Calculated properties

- Cu4AuHf (F-43m, No. 216), at a pressure of 4 GPa: HSE06 computed bandgap 0.0 eV
- CuAu-ordered copper indium sulfide: r2SCAN+D3(BJ) computed bandgap 0.3 eV [measured: CuInS2 (I-42d): band gap = 1.53 eV (bulk)]